compound  system  functional  remark  result
CH₂CHC(O)CHCHCCH adsorbed on the Mo(110) surface  -  r²SCAN+rVV10//rev-vdW-DF2  the same calculation in rev-vdW-DF2 missed its lab check  E_ads (negative if bound) -7.98 eV; formation energy E_f with respect to gaseous CH₄, H₂O and H₂ 4.94 eV
O₂ on an a-Al₂O₃ slab with a surface density of 7.2 F per nm²  adsorbed as the whole molecule, 0.90 per square nanometre  HSE06-D3//r²SCAN+rVV10  not checked against measurements; one small patch, and a learned potential made the glass; the surface is metastable, as it has a lower form  adsorption energy E_ads (negative = exothermic) -0.19 eV